compound; symmetry; system; theory; remark; oxygen-17 hyperfine interaction tensor eigenvalue closest to zero [MHz]; ¹⁷O principal hyperfine coupling constant (middle by magnitude) [MHz]; ¹⁷O A-tensor eigenvalue of largest magnitude [MHz]; core correction A1c to the ¹⁷O Fermi-contact hyperfine coupling [MHz]
m-hafnium dioxide; -; (F(O) + Lu(Hf)) complex, charge +1, spin 1/2, on the O site with 3 Hf at a mean 2.08 Å, about C1 symmetry, nucleus: O with 2 Hf at 2.13 to 2.15 Å and 1 Lu at 2.38 Å, with the most spin; HSE06 hybrid DFT; -; 66.0; 66.6; -272; 95.7
HfZrO4; Pc; C on O's site next to La on Hf's site, polar orthorhombic phase, Hf and Zr in alternate (001) planes, charge 0, spin 1/2, on the O site with 2 Hf and 2 Zr at a mean 2.19 Å, about C1 symmetry, nucleus: O with 2 Hf at 2.13 to 2.24 Å and 2 Zr at 2.17 to 2.41 Å, 2.55 Å from the atom with the most spin; HSE06 hybrid DFT; this charge is never the stable one; -10.5; -10.7; -31.3; 5.30
HfSiO4; I41/amd; La on Hf's site next to interstitial H, charge +1, spin 1/2, about C1 symmetry, nucleus: O with 1 Si at 1.60 Å, 1 Hf at 2.12 Å and 1 La at 2.40 Å, 2.41 Å from the atom with the most spin; HSE06 hybrid DFT; the defect's images may have set the spin's place; 8.85; 9.02; -34.7; 12.2
beta-gallia; -; (F(O) + Li(Ga)) complex, charge +1, spin 1, on the Ga site with 4 O at a mean 1.84 Å and the O site with 3 Ga at a mean 1.91 Å, about Cs symmetry, nucleus: O with 3 Ga at 1.85 to 2.00 Å, 2.48 Å from the atom with the most spin, mean of 2 alike; HSE06 hybrid DFT; -; -5.84; -5.95; -43.0; 10.5
monoclinic zirconium oxide; -; (Al(Zr) + H(i)) complex, charge -1, spin 1/2, about C1 symmetry, nucleus: O with 4 Zr at 2.16 to 2.28 Å, 2.18 Å from the atom with the most spin; HSE06 hybrid DFT; this charge is never the stable one; 5.93; 8.09; -11.5; 3.02
alpha-aluminium oxide; R-3c, No. 167; Pt(Al) center, charge 0, spin 1/2, about C1 symmetry, nucleus: O with 4 Al at 1.82 to 2.01 Å, 4.26 Å from the atom with the most spin; HSE06 hybrid DFT; -; -4.36; -4.45; -7.87; 0.76
α-quartz silicon(IV) oxide; P3221, No. 154; (Al(Si) + Zr(Si)) complex, charge 0, spin 1/2, about C1 symmetry, nucleus: O with 1 Al at 1.80 Å and 1 Zr at 2.03 Å, with the most spin; HSE06 hybrid DFT; HSE06, which gave the structure, may spread the hole too far; 62.7; 63.7; -256; 90.2
argutite (germanium oxide); -; Ir(Ge) center, charge 0, spin 1/2, about D2h symmetry, nucleus: O with 2 Ge at 1.88 Å and 1 Ir at 1.94 Å, 1.94 Å from the atom with the most spin, mean of 2 alike; HSE06 hybrid DFT; -; 7.63; 8.72; -36.5; 11.7
cubic yttrium(III) oxide; -; (Zr(Y) + Zr(Y)) complex, charge -1, spin 1/2, on the Y site with 6 O at a mean 2.28 Å and the Y site with 6 O at a mean 2.28 Å, about C1 symmetry, nucleus: O with 1 Zr at 2.16 Å and 3 Y at 2.25 to 2.32 Å, 2.16 Å from the atom with the most spin; HSE06 hybrid DFT; -; -2.90; -2.97; -13.9; 1.85